Formula & Symmetry & System & Functional & Remark & Result \\
\hline
monoclinic Ga2O3 & - & Al_Ga-In_Ga associate, charge 0, on the Ga site with 6 O at 1.94 to 2.07 Å, atom: O with 1 Ga at 1.83 Å, 1 Al at 1.86 Å and 1 In at 2.10 Å, 1.9 Å from the defect & PBEsol ΔSCF on r²SCAN geometries & such values missed their lab check & core-level O 1s binding-energy shift (relative to the same site in the perfect crystal) -0.15 eV; core-level O 1s binding-energy shift (relative to the mean over O's sites in the perfect crystal) -0.37 eV \\
(110) surface of MgF2 & - & ligand transfer F* + AlCl2(CH3) → Cl* + AlFCl(CH3), which hands Cl to a top Mg atom (originally bonded to 5 F), 1.58 nm² surface cell & RPBE//r²SCAN+rVV10 & not checked against measurements; the ligand ends on another atom & reaction energy (from the most strongly bound state found to the separated products) 1.24 eV \\
single N-for-O substitution in amorphous-phase InGaZnO4 & - & at an O site originally bonded to Ga at 1.92 Å, Zn at 2.00 Å, Ga at 2.11 Å, In at 2.25 Å, Fermi level at the conduction band minimum, against ½N2 and ½O2 & DD-PBE0 & a learned potential made the glass; not checked against measurements, and a related check on crystals missed; one site in one model; includes a lasting rearrangement of the glass & formation energy (charge -1) 3.15 eV \\
Ge(111), with one H on each top Ge atom & - & etch step (*Ge)GeHF2 + HF(g) + H2O(g) → *GeH + GeHF3(g) + H2O(g) (HF breaking the last Ge-Ge back bond, with H2O as the proton's relay), 1.25 nm² cell & HSE06-D3(BJ)//r²SCAN+rVV10 & not checked against measurements & co-adsorption energy of both molecules before reaction (negative if bound) -0.84 eV; reaction energy (from the separated reactants to the separated products) 0.25 eV; reaction energy (from the separated reactants to the adsorbed products, before desorption) -0.17 eV; desorption energy of both gaseous products 0.42 eV \\
(0001) surface of LaF3 & - & ligand transfer F* + B(NMe2)3 → NMe2* + BF(NMe2)2, which hands NMe2 to a top La atom (originally bonded to 9 F), 1.33 nm² surface cell & r²SCAN+rVV10 & this method missed its lab check on barriers; a higher saddle may lie on the way; a lower path may exist; other bonds change too & activation barrier (from the adsorbed state) 1.73 eV; transition-state energy (relative to the separated reactants) 0.89 eV; reverse barrier (from the adsorbed products) 0.20 eV; overall barrier (largest rise from any state to a later one, desorption included) 2.02 eV \\
rhombohedral LaAlO3 & #167 & Si_Al-V_La associate, charge -2, atom: Si with 6 O at 1.79 to 1.85 Å, part of the defect & HSE06 ΔSCF on r²SCAN geometries & such values missed their lab check; the frozen core may make Si's shifts 10 to 20% too large & core-level Si 2p binding-energy shift (relative to Si on Al's site at charge +1) -0.31 eV \\
OH-terminated m-HfO2(-111) (terminal OH: 2.3 nm⁻², bridging OH: 2.3 nm⁻²) & - & Hf atom (bonded to 10 C and 2 Cl, and to O of the surface) of intact adsorbed HfCp2Cl2, θ = 0.76 nm⁻² & r²SCAN ΔSCF on r²SCAN+rVV10 geometries & its lab check passed, but had no case like this; its calibration, in a metal, may not carry over; less sure for a transition metal in a compound & core-level Hf 4f7/2 binding energy (from the vacuum level of the adsorbate-free surface, calibrated to one measured line) 21.64 eV \\
HfZrO4 & Pc & La on Zr's site next to Ti on Hf's site, polar orthorhombic phase, Hf and Zr in alternate (001) planes, charge -2, spin 1/2, about C1 symmetry, nucleus: La with 8 O at 2.21 to 2.83 Å, part of the defect, 3.58 Å from the atom with the most spin & HSE & hardly checked against measurements for such a metal; the isotropic part lacks core polarization & isotropic ¹³⁹La hyperfine coupling a -3.09 MHz; axial ¹³⁹La hyperfine coupling b (A∥ = a + 2b) 0.25 MHz \\
MoI4···(CH3)3CNH2 reactant complex on the gas-phase protonolysis pathway to Mo((CH3)3CNH)I3 + HI & - & triplet state & ωB97X-D3(BJ) & - & H-I distance (bond that the reaction forms) 2.80 Å; H-I Mayer bond order (bond that the reaction forms) 0.02 \\
homogeneous gas reaction in which GeCl4 and Ga(CH3)3 swap ligands to yield GeCl3CH3 and Ga(CH3)2Cl & - & - & r²SCAN-D4//ωB97X-D3(BJ) & not checked against measurements & reaction enthalpy at 298 K -102.5 kJ/mol \\
reaction of adsorbed HfCl4 with adsorbed SiI3 to adsorbed HfCl3 and adsorbed SiClI3 on Si-terminated HfSi(210) (axes b < c < a) & - & - & harmonic transition-state theory on RPBE//rev-vdW-DF2 & an adsorbate has partly split; a pose with a barely broken bond is lower; close to its periodic image, so may depend on the cell's size; the barrier may be too low, as DFT didn't follow the whole path; a much lower path may exist & log10 of the backward rate constant in s⁻¹ (300 °C, per site at unit coverages) 2.3 \\
silicon nitride wet-etch step in which water, aided by NH3, cleaves the Si-N bond of the model cluster Si(NHSiH3)(NH2)2-NH2 in aqueous solution & - & 3 added explicit waters, c(etchant) = 1 mol/L, associative path instead of the lowest path located & r²SCAN-D4/SMD//B3LYP-D4 & this method missed its lab check; ωB97M-V's Si-N barriers are far below those from measured etch rates & Gibbs energy barrier at 25 °C (largest rise from the reactants or any minimum reached first) 50.1 kJ/mol \\
interstitial oxygen impurity just beneath the (111) face of copper & - & least tightly bound of 5 adsorbed O per cell (9.9 per nm²), incorporated at its most favorable site up to 2.15 Å into the slab, with the others kept on the surface & BEEF-vdW on rescaled rev-vdW-DF2 geometries & the same calculation in rev-vdW-DF2 missed its lab check on pure metals; the layer reconstructs the surface, and other reconstructions may be lower; a host atom moved far off its site; metastable, as a structure with a displaced host atom lies lower; reference state: metastable, as a structure with a displaced host atom lies over 1 eV lower & energy relative to O on the surface -0.59 eV \\
OH on clean β-Si3N4(10-10) & - & molecular adsorption, coverage 0.76 nm⁻² & HSE06-D3//r²SCAN+rVV10 & not checked against measurements & adsorption energy (negative if bound) -5.17 eV \\
nitrogen substituting for oxygen near the interface of amorphous HfO2 on amorphous InGaZn4O7 & - & z = 5.5 Å into a-HfO2 (z = 0 at interface 2), bonding neighbors: 4 Hf & HSE & one site in one model; a metastable level; includes a wider rearrangement of the stack; not converged with the cell's size; this method missed its lab check & transition level above valence band of amorphous InGaZn4O7 (+3/+2) 2.38 eV; transition level below conduction band of amorphous InGaZn4O7 (+3/+2) 0.09 eV; transition level above valence band of amorphous HfO2 (+3/+2) 2.24 eV; transition level below conduction band of amorphous HfO2 (+3/+2) 3.31 eV \\
bare Ru(0001) slab & - & Zr atom (bonded to H, 3 N and C, and to 2 Ru of the surface) of intact adsorbed ZrCp(NMe2)3, θ = 0.99 nm⁻² & RPBE ΔSCF on r²SCAN+rVV10 geometries & its lab check passed, but had no case like this; partly dissociated, with a bond stretched by over 18%; its calibration, in a metal, may not carry over; less sure for a transition metal in a compound & core-level Zr 3d5/2 binding energy (from the Fermi level, calibrated to one measured line) 179.83 eV \\
amorphous multicomponent oxide with In, Ga and Zn cations in a mole ratio of 2:1:1 & - & O atom (bonded to 3 In and 1 Ga; to 3 In, 1 Ga and 1 Zn without the defect; 3.21 Å from the defect) at interstitial H (charge -1; as a hydroxyl; nearest metals In at 2.4 Å, Ga at 2.5 Å, In at 2.8 Å, In at 2.8 Å and In at 3.2 Å) & r²SCAN & such values missed their lab check; a learned potential made the glass; it may ionize in a larger cell; metals trap two of the electrons, and in HSE06 such forms are almost never as stable as charge +1; includes a lasting rearrangement of the glass & quadrupole coupling C_Q of ¹⁷O 2.44 MHz; field-gradient asymmetry η 0.50 \\
hexagonal Co & #194 & shear plane (0001), shear direction [1-100], isotropic tension held at 2 GPa, remaining stresses relaxed, with the hydrostatically expanded crystal as the stress and strain reference & GGA-PBEsol & - & lowest phonon frequency (over a small supercell's wavevectors without the translations, negative if imaginary, at 8.8% shear strain) 1.59 THz \\
non-crystalline In-Zn oxide of metal composition In:Zn = 1:3 & - & In atom (neighbours O at 2.09, 2.09, 2.11, 2.17 and 2.43 Å; nearest metal Zn at 2.83 Å; 4.85 Å from the defect) at an O vacancy holding one H (charge 0; as H on metal; the missing O was bonded to 4 Zn; nearest metals Zn at 1.9 Å, Zn at 2.1 Å, Zn at 2.1 Å, Zn at 2.7 Å and Zn at 3.3 Å) & LAK on r²SCAN geometries & a learned potential made the glass; the structure isn't a minimum in HSE06; it may ionize in a larger cell; this form is never the stable one in HSE06 & net s spin on the atom (in its PAW sphere) 0.003 electrons; net p spin on the atom (in its PAW sphere) 0.001 electrons; net d spin on the atom (in its PAW sphere) 0.000 electrons \\
first TS for cleaving the Si-N bond of a Si(NHSiH3)(OH)2-NHSiH3 silicon nitride cluster with HF in the presence of HCl, in aqueous solution & - & 3 further explicit waters, etchant at 1 mol/L, its parts already together, associative path; at this point: Si-F forms and 3 H transfers & ωB97M-V/SMD//B3LYP-D4 & - & Si-N Wiberg bond order (bond to the leaving group) 0.55; intrinsic atomic orbital charge on the central Si 1.85 e; intrinsic atomic orbital charge on the leaving N -0.95 e; Si-F Wiberg bond order (forming bond) 0.13 \\
bare TiN(100) + 2.8 Cl/nm² & - & recoil ejection of TiCl from the surface, TiCl launched as a whole with 8.573 eV along the outward normal, its Ti having 5 bonds to surface N and lying 2.31 Å below the outermost atom, 0.71 nm² surface cell, T = 0 K, single trajectory & r²SCAN molecular dynamics & - & rise of the TiCl (at 13.32 fs) 0.580 Å; rise of the TiCl (at 24.46 fs) 1.02 Å; rise of the TiCl (at 39.51 fs) 1.52 Å; rise of the TiCl (at 59.11 fs) 2.03 Å; rise of the TiCl (at 84.37 fs) 2.52 Å; rise of the TiCl (at 118.05 fs) 3.01 Å \\
dehydrated amorphous SiO2 with strained, exposed Si sites and 1.4 free OH/nm² & - & C atom (bonded to 3 C and Ru; one of 3 alike) of intact adsorbed (2,4-dimethylpentadienyl)(ethylcyclopentadienyl)ruthenium, θ = 0.69 nm⁻² & r²SCAN ΔSCF on r²SCAN+rVV10 geometries & not checked against measurements; one small patch, and a learned potential made the glass; the surface is metastable, as it has a lower form & core-level C 1s binding-energy shift (relative to C bonded to 3 C and Ru in gaseous Ru(EtCp)(dmpd), a mean over 3 such atoms) 1.76 eV; initial-state part of the C 1s shift (relative to C bonded to 3 C and Ru in gaseous Ru(EtCp)(dmpd), a mean over 3 such atoms) 2.41 eV; final-state (screening) part of the C 1s shift (relative to C bonded to 3 C and Ru in gaseous Ru(EtCp)(dmpd), a mean over 3 such atoms) -0.65 eV \\
the reaction Al(Me-amd)(C2H5)* → Al(C2H5)* + Me-amd* on Al/Cu-terminated θ-CuAl2(101) & - & Me-amd: N,N'-dimethylacetamidinate & harmonic transition-state theory on RPBE//rev-vdW-DF2 & DFT didn't follow the whole path & log10 of the forward rate constant in s⁻¹ (200 °C) 5.0; log10 of the forward rate constant in s⁻¹ (300 °C) 6.3; log10 of the forward rate constant in s⁻¹ (400 °C) 7.3; log10 of the backward rate constant in s⁻¹ (300 °C, per site at unit coverages) 7.5 \\
bare (110)-oriented NiAl surface & - & ordered monolayer of the phosphonic acid C6H7O3P (R-PO(OH)2 → RPO3H* + ½ H2, R = phenyl) & BEEF-vdW on rev-vdW-DF2 geometries & this kind of calculation missed its lab check & packing density with the lowest energy per molecule (out of 3.46 and 4.33) 3.46 molecules/nm² \\
perovskite PbTiO3 with 6 Zr for Ti in 8 formula units & - & one quasi-random cell, stress-free, space group Cc, pseudocubic axes a ≤ b ≤ c & DFT-LDA & not checked against measurements; includes local shifts around the defects & mean polar displacement of Ti along a 0.136 Å; mean polar displacement of Ti along b 0.136 Å; mean polar displacement of Ti along c 0.231 Å \\
aqueous ionization of [Hg(C3H3O4)(H2O)4]⁺ to [Hg(C3H3O4)(OH)(H2O)2] and H⁺ accompanied by H2O loss & - & ligand, in any protonation state: malonate & ωB97M-V/SMD//B3LYP-D4 with no outer waters and a literature proton hydration energy & this method missed its lab check; the method's mean absolute error on like measurements is 4.1 log units & pKa at 25 °C -2.0; standard Gibbs energy of reaction at 25 °C -11.3 kJ/mol \\
gaseous Ir(OMe) & - & name: methoxoiridium & binary-encounter-Bethe (BEB) theory on G0W0 levels//ωB97X-D3(BJ) & not checked against measurements & electron-impact ionization rate coefficient (Maxwellian electrons, kT = 2 eV) 8e-16 m³/s; electron-impact ionization rate coefficient (Maxwellian electrons, kT = 3 eV) 4.9e-15 m³/s; electron-impact ionization rate coefficient (Maxwellian electrons, kT = 5 eV) 2.5e-14 m³/s; electron-impact ionization rate coefficient (Maxwellian electrons, kT = 10 eV) 1e-13 m³/s \\
bond-breaking step that turns adsorbed HCO into adsorbed CO plus hydrogen adatom on Si/Ti-terminated Ti5Si3(0001) & - & - & rev-vdW-DF2 & not checked against measurements; the program warned about an electronic state & reaction energy (each species adsorbed separately) -0.54 eV \\
4H-SiC (P63mc) at a substitutional Te doping level of 7.6×10²⁰/cm³ (1.56% of C lattice sites) & - & periodic array of neutral dopants, site beside 4 Si (hexagonal), at the undoped r2SCAN lattice, site symmetry m & r²SCAN & not checked against measurements; another form is close in energy, and other methods may prefer it & lattice strain along c if the cell were freed 0.537 %; lattice strain perpendicular to c if the cell were freed 0.557 %; linear lattice strain per dopant density 7.29 Å³; computed change in the band gap from the dopants' lattice strain alone 0.002 eV \\
GaP & - & point defect Re_Ga, lowest-energy structure taken separately for each charge & r²SCAN & not checked against measurements & lowest principal value of the elastic dipole (positive if it expands the crystal) (charge -1, Fermi level at the valence band top) -2.2 eV; middle principal value of the elastic dipole (positive if it expands the crystal) (charge -1, Fermi level at the valence band top) -2.2 eV; highest principal value of the elastic dipole (positive if it expands the crystal) (charge -1, Fermi level at the valence band top) 1.4 eV \\
cubic Y2O3 & Ia-3 & Sb on Y's site, charge -3, spin 1/2, on the Y site with 6 O at a mean 2.28 Å, about C2 symmetry, nucleus: O with 3 Y at 2.12 to 2.19 Å, 3.32 Å from the atom with the most spin, mean of 2 alike & HSE & this charge is never the stable one & principal ¹⁷O hyperfine value (smallest in size) -2.71 MHz; principal ¹⁷O hyperfine value (middle in size) -2.88 MHz; principal ¹⁷O hyperfine value (largest in size) -5.35 MHz; core-polarization part of the isotropic ¹⁷O hyperfine coupling 0.47 MHz \\
an extra Rh atom in amorphous SiO2 with one OH group to six Si & - & charge +1, mean over cells' lowest sites & r²SCAN & the glass is a bond-switching model & Bader charge of Rh 0.75 e; net spin moment 2 μB \\